Computed values

With RPBE//rev-vdW-DF2, we obtain for the reaction IrCl(CO)3* + H* → Ir(CO)3* + HCl* on Ir(111) an activation barrier from the separately adsorbed reactants of 0.95 eV.
With HISS, we obtain for a peroxide O-O dimer (self-trapped holes, defect charge +2) in amorphous In-Zn-O (1:3 In:Zn) (within a few Å of an O site at the valence band maximum, originally coordinated to three Zn (1.91, 2.06, 2.08 Å) and one In (2.15 Å)) (remark: a learned potential made the glass; not checked against measurements, and a related check on crystals missed; one site in one model) a transition level below conduction band (+2/0) of 1.93 eV and a transition level above valence band (+2/0) of 1.04 eV.
With RPBE ΔSCF on r²SCAN+rVV10 geometries, we obtain for a surface Ru atom (bonded to 6 Al and 4 Ru, and to Ti of the adsorbate; 0.1 Å below the adsorbate-free surface's top heavy atom) beside intact adsorbed Ti(OMe)4 on bare RuAl(110) (coverage 1.00 per nm²) (remark: its lab check passed, but had no case like this) a core-level Ru 3d5/2 binding-energy shift (relative to the substrate's own line) of 0.13 eV.
With optB88-vdW//rev-vdW-DF2, we obtain for BHOH(ads) on Mo(110) (remark: the same calculation in rev-vdW-DF2 missed its lab check) a formation energy (against BH3(g), H2O(g) and H2(g)) of -2.86 eV.
Calculations on I–Br bond scission on electron attachment to gas-phase IBr giving I⁻ and neutral Br with PBE0-D3(BJ)//ωB97X-D3(BJ) (remark: not checked against measurements) yield a thermochemical threshold energy at 0 K of -1.17 eV.
Calculations on the gas-phase reaction Al(CH3CH(CH2)CH3)3 → Al(CH3CH(CH2)CH3)2(CH3CHCH2) + CH3 with optB88-vdW//PBE0-D3(BJ) (remark: not checked against measurements) yield a reaction enthalpy at 298 K of 297.3 kJ/mol.
Calculations on an O vacancy with added F near the interface of amorphous Al2O3 on amorphous In3GaZn2O8 (0.4 Å into the amorphous Al2O3 from interface 1) with HISS (remark: one site in one model; not checked against measurements) yield a binding energy (positive if bound) relative to a free F atom (charge +1 before and after) of 7.57 eV.
With HSE06 on r²SCAN geometries, we obtain for an O atom (bonded to 1 In, 1 Ga and 1 Zn; 3.34 Å from the defect) (the lower in coupling of 2 such) at an O vacancy holding one H (charge -1; as H on metal; the missing O was bonded to 2 In and 2 Zn; nearest metals In at 2.1 Å, Zn at 2.2 Å, Zn at 2.3 Å, In at 2.4 Å and In at 2.8 Å) in In-Ga-Zn oxide (amorphous, 4:2:3 metal atomic ratio) (remark: such values missed their lab check; a learned potential made the glass; it may ionize in a larger cell; metals trap two of the electrons, and in HSE06 such forms are almost never as stable as charge +1) a quadrupole coupling C_Q of ¹⁷O of 4.35 MHz.